Computed values

monoclinic CoNi3Cu10 in C2 was studied in MACE-MPA-0 (machine-learned potential), where its bulk elastic modulus equals 144 GPa. Within HSEsol, a (11-20)-oriented rhombohedral Pb3Sn2Se2Te3 surface in R3m (8.8 Å film) is found to have an electron affinity (EA) of 3.65 eV. Within HSE06, a (100) film of gallium antimonide (GaSb) (about 14 Å thick, with As for the outermost Sb) is found to have a density of states N(E) averaged over approximately EF ± 0.2 eV of 0.312 states/eV per atom. Ag substituting for Mg in Mg2VO4 in Fd-3m (1 in 8) was studied in PBEsol, where its cell parameter a equals 8.405 Å, its average nearest-neighbor distance at the 6-coordinate dopant site equals 2.292 Å and its per-atom volume change ΔV/V0 equals 2.760 %. Within HISS, a (110)-oriented inverse Heusler Fe2CoAl surface (8.0 Å film) (remark: doubtful: the cells may be in different spin or electronic states, so their differences needn't come from the stated change) is found to have a magnetic moment of 1.77 μB/atom. Within MS2, tetragonal Li2BaAs2 in I4/mmm is found to have a computed minimum direct band gap of 0.718 eV. Within MEAM (force field), Mn4Fe8CoNi in C2 is found to have a G_Hill of 49.53 GPa, a Young's modulus E in the Hill approximation of 135.0 GPa, a highest zone-center phonon frequency of the computed cell of 255.4 cm^-1, an enthalpy of mixing ΔH_mix from the Imm2 end members Mn2Fe4Co and Mn2Fe4Ni of 0.258 meV per atom, a ν_VRH of 0.363 and a polycrystalline longitudinal sound velocity of 5.413 km/s. Within HSE06, a (11-20) film of CsReCl6 (about 14 Å thick (on the ordered crystal's own axes)) (remark: doubtful) is found to have an electron affinity (EA) of 6.23 eV. A Pu-for-U substitution (Pu(U)) in tetragonal potassium uranate (K2UO4) in I4/mmm (1 in 5) was studied in PBEsol+U, where its total spin moment ms of the cell equals 2 Bohr magnetons and its largest atomic spin magnetic moment equals 1.937 Bohr magnetons. Within HSE06, tetragonal W2IrCo in P4/mmm is found to have a density of states N(E) averaged over approximately EF ± 0.4 eV of 0.368 states/eV per atom. a (11-20)-oriented trigonal InAlBP3 surface in P3m1 (9.3 Å film) was studied in PET-OMAD-S (machine-learned potential), where its surface formation energy equals 0.44 J/m^2. a (110)-oriented triclinic CaSbO4 surface in P-1 (11.4 Å film) was studied in PBEsol, where its surface formation energy equals 0.73 J/m^2.